With r²SCAN+rVV10, we obtain for an unsaturated bond on a Ga atom bonded to three N atoms, close to the interface of SiO2 on the polar faces of GaN (0.7 Å into the GaN from interface 1, the Ga face, (0001), of GaN against SiO2, total charge 0, reaction: Ga-H + H2O → Ga-OH + H2) (remark: one path at one site in one model; an end point may not be fully relaxed; more than one step, with one saddle converged; not checked against measurements) an E(TS) w.r.t. isolated passivated site (q = 0) + gas-phase H2O of 0.62 eV.

With HSE06 hybrid DFT, we obtain for a trivalent carbon defect bonded to three silicon atoms near the interface of SiO2 on the polar faces of 4H-SiC (0.8 Å into the 4H-SiC from interface 2, the C face, (000-1), of 4H-SiC against SiO2, total charge 0, reaction: C-H + H2O → C-OH + H2) (remark: one path at one site in one model; an end point may not be fully relaxed; more than one step, with one saddle converged; not checked against measurements) an E(TS) w.r.t. isolated passivated site (q = 0) + gas-phase H2O of 5.46 eV.

With HSE06 hybrid DFT, we obtain for Si dangling bond with mixed Ge/O/Si backbonding near the interface of a HfO2/SiO2 stack on Si0.75Ge0.25(001) pseudomorphic to Si (0.6 Å into the Si0.75Ge0.25 from interface 1, the upper (001) face of Si0.75Ge0.25 against SiO2, total charge 0, reaction: among the atoms of Si-Cl + H2O, a step that breaks Si-Cl and O-H and forms Si-O, Hf-Cl and O-H) (remark: one path at one site in one model; a more direct path may be much lower; not checked against measurements) an E(TS) w.r.t. isolated passivated site (q = 0) + gas-phase H2O of 2.26 eV.

Calculations on germanium dangling bond with two Ge neighbors and one O neighbor, near the interface between Ge(001) and GeO2 (0.9 Å into the Ge from interface 1, total charge 0, reaction: Ge-H + H2O → Ge-OH + H2) with RPBE (remark: one path at one site in one model; an end point may not be fully relaxed; more than one step, with one saddle converged; not checked against measurements) yield an E(TS) w.r.t. isolated passivated site (q = 0) + gas-phase H2O of 1.74 eV.

Calculations on a Si dangling bond (backed by two N and one O) near the interface of Si4O5N2 on Si(001) (4.1 Å into the amorphous Si4O5N2 from interface 1, total charge 0, reaction: Si-H + H2O → Si-OH + H2) with r2SCAN meta-GGA (remark: one path at one site in one model; an end point may not be fully relaxed; more than one step, with one saddle converged; not checked against measurements) yield an E(TS) w.r.t. isolated passivated site (q = 0) + gas-phase H2O of -0.25 eV.

Calculations on a Ga DB (As_2O back-bonded) near Al2O3/In0.5Ga0.5As(001) with cation termination (0.5 Å into the In0.5Ga0.5As from interface 2, the lower cation-terminated (001) face of In0.5Ga0.5As against Al2O3, total charge 0, reaction: Ga-H + H2O → Ga-OH + H2) with HISS (remark: one path at one site in one model; an end point may not be fully relaxed; more than one step, with one saddle converged; not checked against measurements) yield an E(TS) w.r.t. isolated passivated site (q = 0) + gas-phase H2O of 0.58 eV.

With HSE06 hybrid DFT, we obtain for a silicon dangling bond back-bonded to three oxygen atoms near the interface of SiO2 with Si0.75Ge0.25(001) coherently strained to Si (3.6 Å into the amorphous SiO2 from interface 2, total charge 0, reaction: Si-H + H2O → Si-OH + H2) (remark: one path at one site in one model; an end point may not be fully relaxed; not checked against measurements) an E(TS) w.r.t. isolated passivated site (q = 0) + gas-phase H2O of 1.44 eV.

With r²SCAN+rVV10, we obtain for a Si dangling bond (backed by two Si and one O) near the interface of HfO2/SiO2 on Si(001) (0.5 Å into the Si from interface 4, the lower (001) face of Si against SiO2, total charge 0, reaction: Si-H + H2O → Si-OH + H2) (remark: one path at one site in one model; more than one step, with one saddle converged; not checked against measurements) an E(TS) w.r.t. isolated passivated site (q = 0) + gas-phase H2O of 0.85 eV.